Computed values

When P vacancy at the (111) intrinsic stacking fault in GaP (space group F-43m) (charge +1, relative to its site in the bulk on the polar fault's lower-energy side) is calculated with PBEsol on rescaled r²SCAN geometries (VASP) (remark: not checked against measurements; a lower structure may be missing; uncertain by about 0.005 eV from the potential step across the fault), the site energy at 0.4 Å from the fault center toward the anion face (hexagonal stacking) is -0.079 eV and the site energy at 2.8 Å from the fault center toward the cation face (hexagonal stacking) is -0.014 eV.
When the gas-phase reaction B(OEt)3 + NH3 → B(NH2)(OEt)2 + EtOH is calculated with transition-state theory on ωB97M-V//PBE0-D3(BJ) (remark: not checked against measurements; the barrier from the reactants' complex may be much higher), the log10 of the pseudo-first-order rate coefficient (s⁻¹) at 200 °C under 100 Pa of the co-reactant is -9.3, the log10 of the pseudo-first-order rate coefficient (s⁻¹) at 300 °C under 100 Pa of the co-reactant is -7.2 and the log10 of the pseudo-first-order rate coefficient (s⁻¹) at 400 °C under 100 Pa of the co-reactant is -5.8.
We ran HSE06 (partly with r²SCAN force constants) + T-matrix and Boltzmann transport on P at the As position (P_As) in c-BAs (neutral, 1e20 defects/cm³) (remark: the same calculation in r2SCAN missed its lab check) and found that its thermal conductivity (lattice part, 200 K) is 377 W/m-K, its thermal conductivity (lattice part, 400 K) is 230 W/m-K and its thermal conductivity (lattice part, 600 K) is 178 W/m-K.
When NH3 adsorbed on Si-terminated NbSi2(10-12) is calculated with optB88-vdW//rev-vdW-DF2 (remark: the same calculation in rev-vdW-DF2 missed its lab check on binding energies), the adsorption Gibbs free energy ΔG_ads(T, p) at T = 200 °C and p = 10 Pa, harmonic approximation is 0.30 eV, the adsorption Gibbs free energy ΔG_ads(T, p) at T = 300 °C and p = 10 Pa, harmonic approximation is 0.53 eV and the adsorption Gibbs free energy ΔG_ads(T, p) at T = 400 °C and p = 10 Pa, harmonic approximation is 0.75 eV.
When MoCl5 adsorbed on a full inhibitor layer of aniline (bound by aniline + OH* → C6H6N* + H2O; 2.7 per nm²) on amorphous TiO2 surface with an OH density of 4.1 nm⁻² (1.46 nm² cell) is calculated with transition-state theory on r²SCAN+rVV10 (remark: not checked against measurements; its electronic state is in doubt; one patch of a glass that a learned potential made; with estimated vibrations), the Arrhenius E_des for intact molecular desorption at 400 °C is 1.52 eV, the log10 of the prefactor of molecular desorption in s⁻¹ at 400 °C is 18.6, the log10 of the molecular desorption rate constant in s⁻¹ at 250 °C is 3.9, the log10 of the molecular desorption rate constant in s⁻¹ at 400 °C is 7.2 and the log10 of the molecular desorption rate constant in s⁻¹ at 550 °C is 9.3.
We ran r2SCAN meta-GGA on an O atom (bonded to 2 In and 2 Zn; 2.99 Å from the defect) at an O vacancy holding one H (charge +1; as H on metal; the missing O was bonded to 1 In, 1 Ga and 1 Zn; nearest metals Ga at 1.6 Å, Zn at 2.0 Å, In at 2.4 Å, Zn at 3.5 Å and Zn at 3.7 Å) in amorphous InGaZnO_x (In/Ga/Zn molar ratio 2/1/2) (remark: such values missed their lab check; a learned potential made the glass) and found that its ¹⁷O quadrupolar coupling constant C_Q is -3.21 MHz and its EFG asymmetry parameter η is 0.28.
When the gas-phase ion-pair formation e⁻ + SnMeI2 → SnMeI⁺ + I⁻ + e⁻ is calculated with PBE0-D3(BJ)//ωB97X-D3(BJ) (remark: not checked against measurements), the minimum energy thermochemically required for the reaction at 0 K is 6.74 eV.
We ran HSE06 hybrid DFT on an Al–vacancy defect pair (Al_Zn–V_Zn) in ZnO (charge +1, spin 1, about Cs symmetry, nucleus: Zn with 4 O at 1.94 to 2.00 Å, 2.0 Å from the atom with the most spin, mean of 2 alike, the higher in isotropic coupling's size of 2 such) (remark: the isotropic part lacks core polarization) and found that its smallest-magnitude principal value of the ⁶⁷Zn hyperfine tensor is -8.79 MHz, its intermediate-magnitude principal value of the ⁶⁷Zn hyperfine tensor is -9.29 MHz and its ⁶⁷Zn principal hyperfine coupling constant (largest in magnitude) is -12.0 MHz.
We ran r²SCAN+rVV10 on P42/nmc tetragonal Hf0.5Zr0.5O2, Sm on 6.25% of cation sites, compensating O vacancies on 1.56% of O sites (stress-free, one quasi-random Hf15Zr15Sm2O63 cell) (remark: the tetragonal cell is distorted, and is tetragonal only on average) and found that its effective CN of O is 3.4 and its mean bond distance of O to its bonded neighbours is 2.152 Å.
We ran r²SCAN+rVV10 on rescaled rev-vdW-DF2 geometries on a single O-for-Si substitution in the terminating Co/Si plane of CoSi(100) (O relaxes off the site) (remark: the same calculation in rev-vdW-DF2 missed its lab check on pure metals; the slab may have a lower magnetic state; the clean slab may be magnetic) and found that its energy to replace one silicon atom with oxygen, using gaseous H2O minus H2 as the source and solid silicon as the sink is 2.29 eV.
When the reaction Sr-O + H2O → Sr-OH + H-O of one molecule with one Sr-O bond in amorphous phase of SrTiO3 (at one 2.63 Å bond picked for a low transition state, with the attacked Sr bonded to 7 O, and the leaving O to 1 Ti and 3 Sr at angles of 90°, 118° and 145° to the bond) is calculated with rev-vdW-DF2 on r²SCAN+rVV10 geometries (remark: barely checked against measurements; a learned potential made the glass; other bonds change too; probably about 0.2 eV too low, to judge by coupled cluster on molecules; the search is unsure in glasses with a metal; the attacked bond doesn't fully break), the transition-state energy relative to the gas-phase molecule and pristine glass is -0.90 eV.
When the gas-phase reaction Ti(nBu)Cl3 → TiHCl3 + C4H8 (C4H8: 1-butene) is calculated with CCSD(T)//PBE0-D3(BJ) (remark: not checked against measurements), the ΔH(298 K) of reaction is 144.0 kJ mol⁻¹.